KNaVSe3 (C2/c)
functional: r²SCAN + SOC
V orbital magnetic moment (spin quantization axis along b): -0.001 μ_B
orbital moment μ_L of V for spins parallel to [0.77 0 1]: -0.022 μ_B